tetragonal YScN2 in P4/mmm / LAK / ΔHf -1.92 eV per atom
hexagonal Pt2Ge in P6_3/mmc / SCAN (remark: doubtful: it includes the strain energy of another functional's geometry) / ΔHf -0.25 eV per atom
trigonal PbSi3C2Ge2 in P3m1 / r²SCAN (remark: doubtful: it includes the strain energy of another functional's geometry) / ΔHf 0.19 eV per atom
tetragonal SrFeNC2 in P4/mmm / GGA-PBEsol (remark: doubtful: it includes the strain energy of another functional's geometry) / ΔHf 0.90 eV per atom
orthorhombic Zr2SiAs in Pmn2_1 / LDA / ΔHf -0.97 eV per atom
Al8N5P3 in P3m1 / PET-OMat-S (machine-learned potential) / ΔHf -0.87 eV per atom
monoclinic Mn3PtNi8 in C2/m / GGA-PBEsol / ΔHf -0.12 eV per atom
V2SSe3 in P3m1 / GGA-PBEsol (remark: doubtful: it includes the strain energy of another functional's geometry) / ΔHf -0.85 eV per atom
trigonal WSnS3Se in P3m1 / GGA-PBE (remark: doubtful: it includes the strain energy of another functional's geometry) / ΔHf -0.25 eV per atom
tetragonal LiCuCl2 in P4/mmm / GGA-PBE / ΔHf -1.04 eV per atom
RuCoPtNi in Pmmm / rev-vdW-DF2 (remark: doubtful: it includes the strain energy of another functional's geometry) / ΔHf 0.10 eV per atom
LaPb3 in Pm-3m / MACE-MPA-0 (machine-learned potential) / ΔHf -0.45 eV per atom [observed: formation enthalpy = -49.18 kcal/mol, or -0.5332 eV/atom (AuCu3 type, 298 K, DTA)]
orthorhombic vanadium pentoxide in Pmm2 / GGA-PBEsol / ΔHf -2.09 eV per atom [observed: V2O5 (Pmmn): formation enthalpy = -380 kcal/mol (298 K)]
gamma-indium(III) selenide in P6_1 / GGA-PBE (remark: doubtful: it includes the strain energy of another functional's geometry) / ΔHf -0.51 eV per atom [observed: In2Se3 (hexagonal): formation enthalpy = -343 kJ/mol]
rhombohedral PbSnS3 in R3m / PET-OMat-S (machine-learned potential) (remark: doubtful: it includes the strain energy of another functional's geometry) / ΔHf -0.34 eV per atom
cubic ordered Sn0.5Si0.5O2 in F-43m / SevenNet-l3i5+D3(BJ) (machine-learned potential) / ΔHf -1.97 eV per atom